Calculated properties

r2SCAN meta-GGA gives Pt6SiGe (space group I-42m) an excess enthalpy over a mechanical mixture of I4/mcm Pt₃Ge and I4/mcm Pt₃Si of 1.379 meV atom⁻¹.
PET-OMat-S (machine-learned potential) predicts that ordered Pt₃Si₀.₇₅Ge₀.₂₅ (space group P4̄2m, No. 111) (remark: doubtful: the cell and its end members may not have kept one structure) has an excess enthalpy over a mechanical mixture of I4/mcm Pt₃Ge and I4/mcm Pt₃Si of 1.764 meV atom⁻¹.